formula, symmetry, system, functional, remark, result
C3GeSi2, "P63mc, hexagonal", -, PBE, -, density 4.128 g/cc; average nearest-neighbor distance 1.906 angstrom; lattice constant a 3.148 angstrom; length of lattice vector c 15.45 angstrom; mean distance between the germanium site and the 4 closest atoms 1.965 angstrom
HfCo3Si4, Pm, -, MACE-MPA-0 (machine-learned potential), -, Hill shear modulus 60.98 GPa; VRH Young's modulus 163.7 GPa; Poisson's ratio from the Hill-averaged bulk and shear moduli 0.343; polycrystalline longitudinal sound velocity 5.714 km/s; polycrystalline shear wave velocity 2.796 km/s; Debye temperature Θ_D from the average sound velocity 403.5 K
As5Ga6Sb, "P3m1, trigonal", +4.5% (11-20) biaxial strain, PBEsol, -, elastic strain energy 38.91 meV per atom; average in-plane stress (σ_xx + σ_yy)/2 (tensile > 0) 5.524 GPa
half-Heusler AsLiMg, -, under uniaxial strain of -0.75% in the [001] direction, SevenNet-l3i5 (machine-learned potential), -, volume 20 A^3/atom
gold(I) fluoride (AuF), "Fm-3m, cubic", -, optB88-vdW, -, computed band gap 0.0 eV
Li3Ag, Fm-3m, "+2.4% biaxial strain in the (001) plane, other dimensions held", PBEsol, -, density of electronic states g(E) within roughly 0.2 eV on either side of the Fermi level 0.376 states/eV per atom; mean magnitude of the group velocity on the Fermi surface 7.551 10⁵ m/s; elastic strain energy 2.406 meV per atom; average in-plane stress (σ_xx + σ_yy)/2 (tensile > 0) 1.255 GPa
MgCr3O7, R-3, -, PBE+U, -, largest atomic spin magnetic moment 2.220 μ_B
CoH3Pb, "Cmcm, orthorhombic", +2.4% (010) biaxial strain, rVV10, -, perpendicular strain ε_⊥ along the (010) normal -1.070 %
Cs3BrI2, I4/mmm, -, PBEsol, -, elastic tensor component C13 2.83 GPa; elastic tensor component C33 26.54 GPa; elastic tensor component C44 2.37 GPa
Co2CuPt, "Cm, monoclinic", -, BLYP, -, density of electronic states g(E) within roughly 0.2 eV on either side of the Fermi level 1.129 states/eV per atom; mean magnitude of the group velocity on the Fermi surface 2.558 10⁵ m/s; electron spin polarization in an energy window around E_F -68.21 %; largest atomic spin magnetic moment 1.705 μ_B
Ga5InS2Se4, "Cm, monoclinic", +3.6% (100) biaxial strain, HSE06@PBE, -, computed smallest direct gap 1.311 eV
VSe2, -, "sheet, on the lattice of VS2", PBE, without LO-TO splitting, top zone-centre optical mode 385 cm^-1